amorphous SiO2 with an OH coverage of 4.1 nm⁻², etch step (*O)SiF3 + H2O(g) → *OH + SiF3(OH)(g) (H2O breaking the last Si-O back bond; once the site has reacted with 2 HF), at a site where one Si atom starts bonded to F at 1.57, F at 1.57, F at 1.57, O at 1.59 Å, 1.45 nm² cell by transition-state theory on rev-vdW-DF2//r2SCAN+rVV10 (remark: r2SCAN+rVV10 missed its lab check on barriers; one patch of a glass that a learned potential made; one site of one small amorphous model; the surface is metastable, as it has a lower form) => log10 of the reaction rate per free site (s⁻¹) from the gas at 1 Torr and 250 °C -4.8, log10 of the reaction rate per free site (s⁻¹) from the gas at 1 Torr and 600 °C -2.3, log10(k/s⁻¹) from the adsorbed state at 25 °C -10.9, log10(k/s⁻¹) from the adsorbed state at 250 °C -1.2, log10(k/s⁻¹) from the adsorbed state at 600 °C 4.0
Si(100)-(2×1)-H with singly H-terminated dimer atoms, reaction Si-H* + HfI4 → Si-HfI3* + HI (ligand exchange on a hydrogen-ended surface), 1.18 nm² cell by transition-state theory on HSE06-D3(BJ)//r2SCAN+rVV10 (remark: not checked against measurements) => log10 of the reaction rate per free site in s⁻¹ from the gas at 1 Torr and 100 °C -8.4, log10 of the reaction rate per free site in s⁻¹ from the gas at 1 Torr and 200 °C -6.5, log10 of the reaction rate per free site in s⁻¹ from the gas at 1 Torr and 300 °C -5.2, log10 of the reaction rate per free site in s⁻¹ from the gas at 1 Torr and 400 °C -4.3, log10(k/s⁻¹) from the adsorbed state at 100 °C -6.0, log10(k/s⁻¹) from the adsorbed state at 200 °C -1.9